Within SevenNet-l3i5 (machine-learned potential), Ni4GePt [P-6m2] is found to have an elastic stiffness c11 of 199.6 GPa, an elastic stiffness c12 of 203.5 GPa, an elastic stiffness c13 of 80.98 GPa, an elastic stiffness c33 of 302.3 GPa and an elastic stiffness c44 of -8.57 GPa.
Within SevenNet-0 (machine-learned potential), ScAl4BN6 [P3m1] is found to have an elastic stiffness c11 of 209.8 GPa, an elastic stiffness c12 of 230.9 GPa, an elastic stiffness c13 of 132.6 GPa, an elastic stiffness c33 of 378.6 GPa and an elastic stiffness c44 of 53.13 GPa.
Within revPBE+D3(BJ), CdCl2 [P42/nmc] (remark: doubtful: the cell is unstable against strain in DFT) is found to have an elastic stiffness c11 of 42.18 GPa, an elastic stiffness c12 of 51.53 GPa, an elastic stiffness c13 of 22.61 GPa, an elastic stiffness c33 of 23.16 GPa and an elastic stiffness c44 of -2.70 GPa.
Within SevenNet-l3i5 (machine-learned potential), Mn2FeCo [P4/mmm] (remark: doubtful: it relaxed to a cell whose proportions differ from the given one's by over 8%) is found to have an elastic stiffness c11 of 175.7 GPa, an elastic stiffness c12 of 244.7 GPa, an elastic stiffness c13 of 215.4 GPa, an elastic stiffness c33 of 364.2 GPa and an elastic stiffness c44 of 159.5 GPa.
Within SevenNet-l3i5 (machine-learned potential), Mg2Mn2SeTe3 [P3m1] (remark: not the ground state) is found to have an elastic stiffness c11 of 42.46 GPa, an elastic stiffness c12 of 62.57 GPa, an elastic stiffness c13 of 29.65 GPa, an elastic stiffness c33 of 73.31 GPa and an elastic stiffness c44 of -2.41 GPa.
TlNa2AgO2 [I4mm] was studied in MACE-MPA-0+D3(BJ) (machine-learned potential), where its elastic stiffness c11 equals 78.92 GPa, its elastic stiffness c12 equals 14.91 GPa, its elastic stiffness c13 equals 32.74 GPa, its elastic stiffness c33 equals 40.21 GPa and its elastic stiffness c44 equals -7.13 GPa.
Within MACE-MPA-0 (machine-learned potential), PdAuAgBi [R-3m] is found to have an elastic stiffness c11 of 110.6 GPa, an elastic stiffness c12 of 81.48 GPa, an elastic stiffness c13 of 70.71 GPa, an elastic stiffness c33 of 108.8 GPa and an elastic stiffness c44 of 6.40 GPa.
Cd3Ag3AsP2 [P-6] was studied in PET-OMAD-S (machine-learned potential), where its elastic stiffness c11 equals 103.0 GPa, its elastic stiffness c12 equals 82.96 GPa, its elastic stiffness c13 equals 68.40 GPa, its elastic stiffness c33 equals 100.1 GPa and its elastic stiffness c44 equals -11.29 GPa.
Within PET-OMAD-S (machine-learned potential), Lu2ScMg9 [P-3m1] is found to have an elastic stiffness c11 of 72.60 GPa, an elastic stiffness c12 of 34.86 GPa, an elastic stiffness c13 of 15.75 GPa, an elastic stiffness c33 of 99.73 GPa and an elastic stiffness c44 of 10.80 GPa.
InHF [F-43m] was studied in SevenNet-0 (machine-learned potential), where its elastic stiffness c11 equals 111.3 GPa, its elastic stiffness c12 equals 49.88 GPa and its elastic stiffness c44 equals -9.67 GPa.
diamond-cubic germanium [Fd-3m] (at 3 GPa) was studied in CHGNet 0.3.0 (machine-learned potential), where its elastic stiffness c11 equals 75.78 GPa, its elastic stiffness c12 equals 71.90 GPa and its elastic stiffness c44 equals 0.20 GPa. Measurements on Ge (Fd-3m) at ambient pressure find a C11 of 128.9 GPa (single crystal, 298 K). Measurements on Ge (cubic, Fd-3m) at ambient pressure find a C12 of 48 GPa (single crystal, 298 K). Measurements on Ge (diamond, Fd-3m) at ambient pressure find a C44 of 67 GPa (single crystal).
Ag3Ni3Sn2 [R3m] was studied in PET-OMat-S (machine-learned potential), where its elastic stiffness c11 equals 152.9 GPa, its elastic stiffness c12 equals 105.7 GPa, its elastic stiffness c13 equals 71.86 GPa, its elastic stiffness c33 equals 173.7 GPa and its elastic stiffness c44 equals -1.40 GPa.